DFT results

LDA (VWN) predicts that PdPtGe2 (Pmn21) has a D(E) averaged from about 0.4 eV below to about 0.4 eV above E_F of 0.280 states/eV per atom.
Experiment gives TaS2 (R-3m) a = 3.34, c = 35.94 Å (delta). Experiment gives TaS2 (hexagonal) a density of 6.86 g/cm³ (298 K). PBE+D3(BJ) gives TaS2 (R-3m) a cell parameter a of 3.328 angstrom, a c-axis lattice parameter of 35.19 angstrom, a theoretical density of 7.235 g/cm³, an avg. NN distance r_NN of 2.466 angstrom and a mean spacing of neighbouring layers of 5.864 angstrom.
DFT (PBE) gives GaAl3P2Sb2 (R3m, no. 160) a Voigt–Reuss–Hill shear modulus of 26.83 GPa, a Young's modulus (Voigt–Reuss–Hill average) of 69.88 GPa, a single-crystal elastic constant C11 of 91.25 GPa, a single-crystal elastic constant C12 of 51.14 GPa and a single-crystal elastic constant C13 of 30.16 GPa.
PET-MAD-S 1.6 (machine-learned potential) predicts that antimony-site tin in Au5Sb (R32, no. 155) (1 of 4 replaced) has a ΔE_sub of -0.51 eV.
MACE-MPA-0 (machine-learned potential) predicts that the (010) surface of Nb2Cr2CN (P21/m) (9.1 Å film) has a γ_surf of 2.60 J/m^2.
HSE06@PBE gives the (11-20) facet of InAlN2 (P3m1, no. 156) (d_slab = 5.0 Å) an ionization potential (IP) of 5.97 eV.
DFT (PBEsol) predicts that a neutral Sb-on-Te antisite (site 3 of 6) in a sheet of BiSb3Te6 (20-atom cell) has a separation of the outermost nuclei along the surface normal of 7.361 angstrom, a mean outward displacement of first-shell atoms from the defect site of -0.060 angstrom and a largest host-atom relaxation distance of 0.127 angstrom.
DFT (PBEsol) gives Cd2Mn3Te5 (Cm, no. 8) (remark: not the ground state) a largest local magnetic moment (spin contribution) of 4.309 Bohr magnetons.
DFT (PBE) predicts that the (001) surface of Sr2CuO4 (I4/mmm) (12.4 Å film) has a γ_surf of 0.51 J/m^2.
DFT (PBEsol) predicts that the (001) facet of B19 TiPt (Pmma, no. 51) (d_slab = 14.5 Å) has a D(E) averaged from about 0.2 eV below to about 0.2 eV above E_F of 1.009 states/eV per atom.
optB86b-vdW predicts that Co7Al9 (Pm-3m) has a D(E) averaged from about 0.4 eV below to about 0.4 eV above E_F of 0.545 states/eV per atom, a near-E_F spin polarization of 10.45 % and a largest local magnetic moment (spin contribution) of 0.297 Bohr magnetons.
r2SCAN+D4 gives a two-dimensional (2D) nanosheet of BiSbTe3 (R3m, no. 160) (3-layer stack) (remark: doubtful) an electron affinity χ of 4.39 eV.
DFT (PBE) predicts that the (100) facet of HfTiGeSi3 (C2, no. 5) (d_slab = 4.3 Å) (remark: doubtful) has a D(E) averaged from about 0.2 eV below to about 0.2 eV above E_F of 0.615 states/eV per atom.
HSE06@PBE predicts that the (100) facet of GaAlTeO6 (P-421m, no. 113) (d_slab = 4.6 Å) has an electron affinity χ of 5.87 eV.
PET-OMat-S+D3(BJ) (machine-learned potential) predicts that In2Ga2ScAlN6 (P1) has a bulk modulus K of 154 GPa.
DFT (PBEsol) gives zirconium silicate (ZrSiO4) (I41/amd, no. 141) a reciprocal of the direction-averaged inverse hole effective mass of 2.373 m₀.
optB88-vdW gives a neutral rhenium vacancy (site 2 of 2) in WRe3B8 (Cm, no. 8) (simulation box of 24 atoms) a D(E) averaged from about 0.4 eV below to about 0.4 eV above E_F of 0.282 states/eV per atom.
DFT (PBEsol) gives indium-site silicon in InAlO3 (R32, no. 155) (1 of 8 replaced) a cell parameter a of 5.138 angstrom, a c-axis lattice parameter of 13.66 angstrom, a ⟨d⟩ from the doped site to its 6 NNs of 1.836 angstrom and a relative change in mean atomic volume of -1.670 %.
PBE+D3(BJ) predicts that tungsten-site niobium (next to 6 S) in W2Mo2S7Te (P3m1, no. 156) (1 of 6 replaced) (remark: doubtful) has a total magnetic moment per cell of 0.170 Bohr magnetons and a largest local magnetic moment (spin contribution) of 0.035 Bohr magnetons.
r2SCAN+D3(BJ) predicts that a neutral molybdenum antisite on the zirconium site in ZrMoS4 (P-6m2, no. 187) (simulation box of 54 atoms) has a D(E) averaged from about 0.4 eV below to about 0.4 eV above E_F of 0.198 states/eV per atom.
DFT (PBEsol) predicts that ScGa3O6 (R3, no. 146) has a cell volume per atom of 10.2 A^3/atom.
DFT (PBEsol) predicts that the (11-20) facet of LiRh (P-6m2, no. 187) (d_slab = 7.9 Å) (remark: doubtful) has a D(E) averaged from about 0.2 eV below to about 0.2 eV above E_F of 0.909 states/eV per atom.
PBE+D3(BJ) gives SbVC2 (R3m, no. 160) a cell parameter a of 3.274 angstrom, a c-axis lattice parameter of 20.65 angstrom, a theoretical density of 5.114 g/cm³, an avg. NN distance r_NN of 1.999 angstrom and a mean spacing of neighbouring layers of 6.882 angstrom.
HSE06@PBE predicts that Bi2Al4O9 (Pbam, no. 55) has a computed largest energy gap near the Fermi level of 4.049 eV and a computed electronic gap between occupied and empty levels of 4.049 eV.